Computed values

At the PBEsol level, the (100) facet of tetragonal Te4 V1 (P4/mcc, tetragonal) (12.7 Å film) shows a work function of 4.7 eV.

At the HSE06 level, the (010) facet of monoclinic As5 P1 Sc6 (C2/m, monoclinic) (11.4 Å film) shows a work function of 4.3 eV.

At the r2SCAN level, a neutral Se vacancy defect (VSe) (next to 3 Hf) in a sheet of Hf2 Se6 Ta1 (27-atom cell) (remark: doubtful) shows a work function of 5.0 eV.

According to r2SCAN, the (110) facet of tetragonal Al2 Co1 Ta1 (P4/mmm, tetragonal) (12.0 Å film) has a work function of 4.5 eV.